{"compound": "Ru2Si", "space_group": "Pnma", "system": "free-standing 0.43 nm diameter [100] nanowire, 6 atoms per repeat, as Ru4Si2", "method": "RPBE on rescaled r²SCAN geometries", "remark": "not checked against measurements", "per-atom excess energy E_exc vs. bulk (0 K) [eV/atom]": 1.770, "effective surface energy γ_eff at 0 K (excess energy per nominal area) [J m⁻²]": 2.32}
{"compound": "rhodium silicide RhSi", "space_group": "P213", "system": "free-standing 0.64 nm diameter [111] nanowire, modeled as a periodic Rh10Si10 cell of 20 atoms", "method": "RPBE on rescaled r²SCAN geometries", "remark": "not checked against measurements", "per-atom excess energy E_exc vs. bulk (0 K) [eV/atom]": 0.941, "effective surface energy γ_eff at 0 K (excess energy per nominal area) [J m⁻²]": 1.82}
{"compound": "NbAs", "space_group": "I41md", "system": "free-standing 0.44 nm diameter [100] nanowire, 3 atoms per repeat, as NbAs2", "method": "RPBE on rescaled r²SCAN geometries", "remark": "not checked against measurements", "per-atom excess energy E_exc vs. bulk (0 K, extra atoms vs. grey As) [eV/atom]": 1.160, "0 K surface excess energy per nominal area with a grey arsenic reservoir for off-stoichiometric atoms [J m⁻²]": 1.14}
{"compound": "cobalt silicide CoSi2", "space_group": "Fm-3m", "system": "free-standing 0.92 nm thick (111) film, 9-atomic-layer slab, Si-terminated on both sides, unrelaxed spacing of 0.77 Å to the subsurface Co layer", "method": "PBEsol on rescaled r²SCAN geometries", "remark": "not checked against measurements", "per-atom excess energy E_exc vs. bulk (0 K) [eV/atom]": 0.303, "effective surface energy γ_eff at 0 K (excess energy per nominal area) [J m⁻²]": 1.79}
{"compound": "tantalum phosphide TaP", "space_group": "I41md", "system": "free-standing 0.92 nm diameter [110] nanowire, modeled as a periodic Ta10P10 cell of 20 atoms", "method": "r2SCAN", "remark": "not checked against measurements", "per-atom excess energy E_exc vs. bulk (0 K) [eV/atom]": 1.027, "effective surface energy γ_eff at 0 K (excess energy per nominal area) [J m⁻²]": 2.41}
{"compound": "tungsten silicide WSi2", "space_group": "I4/mmm", "system": "free-standing 0.78 nm thick (001) film, 6-atomic-layer slab, Si-terminated on both sides, unrelaxed spacing of 1.29 Å to the subsurface W layer", "method": "r2SCAN", "remark": "not checked against measurements", "per-atom excess energy E_exc vs. bulk (0 K) [eV/atom]": 0.561, "effective surface energy γ_eff at 0 K (excess energy per nominal area) [J m⁻²]": 2.61}
{"compound": "TaN", "space_group": "P-6m2", "system": "free-standing 1.3 nm thick (0001) film, 9 atomic layers, both faces Ta-terminated", "method": "r2SCAN", "remark": "not checked against measurements; magnetic here, unlike the bulk, perhaps spuriously", "energy per atom relative to the bulk crystal at 0 K (excess atoms referenced to Ta metal) [eV/atom]": 0.346, "excess energy per unit nominal surface area at 0 K with metallic tantalum as the reference for surplus atoms [J m⁻²]": 3.34}
{"compound": "titanium nitride TiN", "space_group": "Fm-3m", "system": "free-standing 4.02 nm thick (100) film, 19-layer slab", "method": "PBEsol on rescaled r²SCAN geometries", "remark": "not checked against measurements", "per-atom excess energy E_exc vs. bulk (0 K) [eV/atom]": 0.043, "effective surface energy γ_eff at 0 K (excess energy per nominal area) [J m⁻²]": 1.48}
{"compound": "molybdenum phosphide MoP", "space_group": "P-6m2", "system": "free-standing 1.75 nm thick (0001) film, 11-layer slab, Mo-terminated on both sides", "method": "r2SCAN", "remark": "not checked against measurements", "energy per atom relative to the bulk crystal at 0 K (excess atoms referenced to Mo metal) [eV/atom]": 0.341, "excess energy per unit nominal surface area at 0 K with metallic molybdenum as the reference for surplus atoms [J m⁻²]": 3.31}
{"compound": "Al", "space_group": "Fm-3m", "system": "free-standing 0.92 nm thick (111) film, 4 atomic layers", "method": "PBEsol on rescaled r²SCAN geometries", "remark": "not checked against measurements", "per-atom excess energy E_exc vs. bulk (0 K) [eV/atom]": 0.217, "effective surface energy γ_eff at 0 K (excess energy per nominal area) [J m⁻²]": 1.00}
{"compound": "tantalum arsenide TaAs", "space_group": "I41md", "system": "free-standing 1.8 nm thick (112) film, 16 atomic layers thick, inequivalent surfaces, Ta termination on top", "method": "r2SCAN", "remark": "not checked against measurements; magnetic here, unlike the bulk, perhaps spuriously", "per-atom excess energy E_exc vs. bulk (0 K) [eV/atom]": 0.234, "effective surface energy γ_eff at 0 K (excess energy per nominal area) [J m⁻²]": 1.94}
{"compound": "NiAl", "space_group": "Pm-3m", "system": "free-standing 0.46 nm diameter [100] nanowire, 4 atoms per repeat, as Al2Ni2", "method": "r2SCAN", "remark": "not checked against measurements; the relaxation wasn't fully converged; magnetic here, unlike the bulk, perhaps spuriously", "per-atom excess energy E_exc vs. bulk (0 K) [eV/atom]": 1.587, "effective surface energy γ_eff at 0 K (excess energy per nominal area) [J m⁻²]": 2.48}